Simulation summary

We ran r2SCAN+U on monoclinic Ba₂NpNbO₆ [#12] and found that its Np-site μ_spin magnitude (incl. SOC) is 3.14 μB.
We ran r2SCAN on monoclinic LiAg₃Ir₂O₆ [#12] and found that its TC is 267 K, its magnetic ordering temperature in the mean-field approximation is 430 K, its θCW is 430 K and its spin-wave bandwidth is 458 meV.
We ran r2SCAN+rVV10 shifted to the HSE06 gap on hexagonal KPbAs [#186] and found that its computed blueshift of the absorption onset from the bandgap is 0.20 eV, its direct-transition absorption onset at α = 10 × 10⁴ cm⁻¹ is 1.71 eV, its 589 nm absorption coefficient due to k-conserving transitions is 20 per μm and its ideal PCE at 0.5 μm absorber thickness (direct transitions only) is 17.8 %.
When tetragonal ScNiCuSi₂ [#119] is calculated with r2SCAN, the computed band gap is 0.0 eV.